Task: estimate the r²SCAN result for K2B12H12 (Fm-3, #202) (remark: without LO-TO splitting).
Answer: top zone-centre optical mode 2603 cm-1

Task: estimate the r²SCAN result for NaSm3GeS7 (P63) (remark: 4f levels left out).
Answer: calculated minimum direct band gap 2.66 eV

Q: What does r²SCAN give for carbon nitride imide (C2HN3) (calculated at 300 K)?
A: The κL along a is 160 W m⁻¹ K⁻¹, the κph ∥ b is 160 W m⁻¹ K⁻¹ and the c-axis phonon thermal conductivity kph is 190 W m⁻¹ K⁻¹.

Task: estimate the r²SCAN+rVV10 result for Ba6TeS5 (C2/m) (at 600 K).
Answer: κL ∥ a (within one 100 nm grain) 1.1 W m⁻¹ K⁻¹, b-axis lattice thermal conductivity of a single 100 nm grain 1.0 W m⁻¹ K⁻¹ and lattice thermal conductivity along the c axis within a single 100 nm grain 1.2 W m⁻¹ K⁻¹

Q: What does r²SCAN+rVV10 give for GaSb (calculated at 600 K)?
A: The median mean free path of heat carriers is 180 nm, the v_median of heat-carrying phonons is 2.3 km/s and the median τph (heat carriers) is 100 ps.

Task: estimate the r²SCAN result for inverse spinel Zn2SnO4 (P4_122, #91) (remark: signs depend on the cell's orientation).
Answer: piezoelectric charge constant (d14) 0.7 pC/N

Q: What does r²SCAN + SOC give for AgVTeO6 (P-31c, #163) (remark: The undoped crystal's own electrons and holes change the coefficient by 10 μV/K or more up to 10¹⁹ per cm³ at 300 K, up to 10²⁰ at 600 K and up to 10²¹ at 900 K, and the second set's often at heavier doping and lower temperature too. Those values, of which some even have their sign reversed, hang on the gap, and on giving electrons and holes the same relaxation time. r2SCAN usually makes a gap too narrow. HSE06 gives these bands a gap of 1.08 eV)?
A: The number density of carriers of each sign without doping at 300 K is 4.1e+18 cm⁻³, the number density of carriers of each sign without doping at 600 K is 6e+19 cm⁻³ and the number density of carriers of each sign without doping at 900 K is 2e+20 cm⁻³.

Task: estimate the r²SCAN+rVV10 result for In2SnS (I-42d, #122) (calculated at 600 K).
Answer: phononic part of the thermal conductivity 1.8 W m⁻¹ K⁻¹, kL (no isotope scattering) 1.8 W m⁻¹ K⁻¹, phonon thermal conductivity κph in grains of size 100 nm 1.2 W m⁻¹ K⁻¹, lattice contribution to the thermal diffusivity 1.4 mm²/s, isochoric volumetric heat capacity 1.34 MJ/(m³ K) and heat-capacity-weighted relative anharmonic linewidth (% of phonon frequency) 4.6